Task: estimate the r2SCAN+U result for F₆FeV (R3̄, no. 148) (T = 600 K).
Answer: lattice thermal conductivity along the a axis 3.4 W/(m·K), κ_L,b 3.4 W/(m·K) and κ_L,c 4.7 W/(m·K)

Q: What does PBEsol + SOC give for Ca₂GaPt₂ (C2/c, no. 15)?
A: The intraband plasma frequency Ω_p is 2.1 eV, the root-mean-square Fermi velocity is 0.32 ×10⁶ m/s, the total DOS at the Fermi level (both spins) is 0.34 per eV per atom, the EPC constant λ is 0.25, the transport electron-phonon coupling constant is 0.23 and the phonon energy at 50% of the integrated transport EPC strength λ_tr is 12 meV.

Q: What does r²SCAN give for gahnite (Al₂O₄Zn)?
A: The vibrational frequency with the highest IR intensity is 483 cm-1, the band strength A of the most intense IR absorption is 3028 km/mol, the total integrated IR intensity is 4932 km/mol and the highest infrared-active longitudinal optical mode frequency is 830 cm-1.

Q: What does r²SCAN give for CCo₂Nb₄ (Fd3̄m, no. 227)?
A: The phonon free energy at 50 K is 45 meV/atom, the phonon free energy at 100 K is 42 meV/atom, the phonon free energy at 200 K is 29 meV/atom, the phonon free energy at 298 K is 5 meV/atom, the phonon free energy at 600 K is -107 meV/atom and the phonon free energy at 1000 K is -314 meV/atom.

Task: estimate the r2SCAN + SOC result for mobile electrons in BeSe₂Zn (P4̄m2, no. 115).
Answer: Seebeck coefficient at 900 K and a carrier concentration of 1e+18 cm⁻³ -620 μV K⁻¹, Seebeck coefficient at 900 K and a carrier concentration of 1e+19 cm⁻³ -425 μV K⁻¹, Seebeck coefficient at 900 K and a carrier concentration of 1e+20 cm⁻³ -250 μV K⁻¹ and Seebeck coefficient at 900 K and a carrier concentration of 1e+21 cm⁻³ -120 μV K⁻¹

Task: estimate the r²SCAN result for BeCdO₂ (I4̄2d, no. 122) (T = 300 K).
Answer: third-order force as a percentage of the second-order force for classical thermal displacements 16, four-phonon percentage of the total scattering rate of heat-carrying phonons 6 and coherence contribution to lattice thermal conductivity in percent 4

Q: What does r²SCAN give for AlCCe₃ (Pm3̄m, no. 221) (remark: without LO-TO splitting)?
A: The highest optical phonon frequency at Γ is 289 cm-1.

Q: What does r²SCAN give for Cu₂Rb₂S₄Ti (P4₂/mcm, no. 132) (T = 600 K)?
A: The κ_L ∥ a (within one 100 nm grain) is 0.96 W/(m·K), the κ_L ∥ b (within one 100 nm grain) is 0.96 W/(m·K) and the phonon thermal conductivity in the c direction inside one 100 nm grain is 0.56 W/(m·K).

Task: estimate the r2SCAN + SOC result for mobile electrons in Ba₂NbO₆Sm (Fm3̄m, no. 225).
Answer: (PF/τ)_max (300 K) 37 ×10¹⁰ W/(m K² s), (PF/τ)_max (600 K) 72 ×10¹⁰ W/(m K² s) and (PF/τ)_max (900 K) 100 ×10¹⁰ W/(m K² s)

Q: What does r²SCAN give for O₅PTa (P4/n, no. 85) (T = 600 K)?
A: The κ_L ∥ a (within one 100 nm grain) is 4.5 W/(m·K), the κ_L ∥ b (within one 100 nm grain) is 4.5 W/(m·K) and the phonon thermal conductivity in the c direction inside one 100 nm grain is 4.2 W/(m·K).

Task: estimate the PBEsol on HSE06 bands result for electrons in zinc-blende ZnSe (F-43m).
Answer: 300 K drift mobility 740 cm2/V·s, weighted mobility (T = 300 K) 37 cm2/V·s, carrier diffusion coefficient at 300 K 19 cm²/s, τ_m(300 K) 60 fs, relative contribution of the acoustic branches to electrical resistivity (nearest 5%) 0.00 and m*_cond(300 K) 0.14 m₀

Task: estimate the r2SCAN+U result for Ba₃Mo₂O₈ (C2, no. 5).
Answer: closest Mo–O contact distance 1.83 Å and closest Ba–O contact distance 2.64 Å

Task: estimate the r²SCAN result for Fe₂S₃Tl (P2₁/m, no. 11).
Answer: maximum phonon wavenumber 409 cm-1, maximum ω_LO(Γ) 404 cm-1, ⟨ω_ph⟩ 190 cm-1, Θ_D from the first moment of the phonon DOS 364 K, largest phonon DOS gap 69 cm-1 and phonon zero-point energy E_ZP 35.3 meV/atom

Q: What does r²SCAN give for BaLu₂O₄ (Fd3̄m, no. 227)?
A: The formation energy from the elements is -3.53 eV/atom.

Task: estimate the r²SCAN result for Na2ReO3 (P63/mcm).
Answer: phonon free energy at 50 K 58 meV/atom, phonon free energy at 100 K 56 meV/atom, phonon free energy at 200 K 45 meV/atom, phonon free energy at 298 K 25 meV/atom, phonon free energy at 600 K -74 meV/atom and phonon free energy at 1000 K -261 meV/atom

Q: What does r2SCAN+rVV10 give for Ga₄Sb₂SnTe (I4̄2m, no. 121) (T = 600 K)?
A: The third-order force as a percentage of the second-order force for classical thermal displacements is 25, the four-phonon percentage of the total scattering rate of heat-carrying phonons is 22 and the coherence contribution to lattice thermal conductivity in percent is 3.